{"compound": "SrPbTe₂", "space_group": "R3̄m", "method": "r²SCAN", "atomic volume [Å³/atom]": 37}
{"compound": "TeSe₃O₁₂", "space_group": "P2", "method": "GGA-PBEsol", "atomic volume [Å³/atom]": 11}
{"compound": "ZrTa₂Rh₉", "space_group": "P3̄m1", "system": "+2% uniaxial strain along [11-20]", "method": "HSE03", "atomic volume [Å³/atom]": 15}
{"compound": "B₂NP", "space_group": "P4̄m2", "system": "at 4 GPa", "method": "AM05", "atomic volume [Å³/atom]": 9}
{"compound": "Cs₂FeF₅", "space_group": "P4/mmm", "method": "GGA-PBEsol", "atomic volume [Å³/atom]": 21}
{"compound": "YTeCl", "space_group": "P4/nmm", "method": "PET-OMat-S+D3(BJ) (machine-learned potential)", "atomic volume [Å³/atom]": 25}
{"compound": "SnGe", "space_group": "F-43m", "method": "HSE06", "atomic volume [Å³/atom]": 29}
{"compound": "Hf₄AuC₂S", "space_group": "P6̄m2", "method": "BEEF-vdW", "atomic volume [Å³/atom]": 16}